According to RPBE, C at the Σ3 (112)[1-10] symmetric tilt grain boundary in fcc Rh (one solute atom per 0.71 nm²) (remark: the same calculation in r2SCAN missed its lab check) has a ΔE_seg for the lowest-energy segregation site, bulk Rh interstitial reference (negative = attractive) of -0.34 eV.
At the DD-PBE0 level, a V_O with two trapped H atoms in a-InGaZnO4 quenched at 270 K/ps (mean over sites) (remark: a learned potential made the glass; not checked against measurements) shows a H incorporation energy per atom in the vacancy, referenced to H2 gas, charge 0 when empty and 0 when filled, Fermi level at the CBM (negative is favorable) of 0.13 eV and a H incorporation energy per atom in the vacancy, referenced to H2 gas, charge +2 when empty and 0 when filled, Fermi level at the CBM (negative is favorable) of -0.32 eV.
According to LC-ωPBE-D3(BJ)/SMD//B3LYP-D4, hydrolytic cleavage of the silicon–oxygen bond of the SiO2 model compound Si(OSiH3)(OH)2-OSiH3 by H2O in an aqueous medium (3 further explicit waters, in pure water, associative path) (remark: this method missed its lab check) has a Gibbs free energy of activation ΔG‡ at 25 °C for the greatest climb from the reactants or any previously reached minimum of 89.9 kJ/mol and a decadic logarithm of the Eyring–Polanyi rate per bond in s⁻¹ at 25 °C in neat water of -2.9.
At the r2SCAN on HSE06 geometries level, a defect pair of substitutional Ga on the Si site and substitutional N on the O site in low quartz (SiO2) (charge -1, spin 1/2, about C1 symmetry, nucleus: O with 2 Si at 1.61 to 1.63 Å, 2.68 Å from the atom with the most spin) shows an oxygen-17 quadrupole coupling constant (QCC) of -4.88 MHz and a Voronoi spin population of the atom of 0.038 electrons.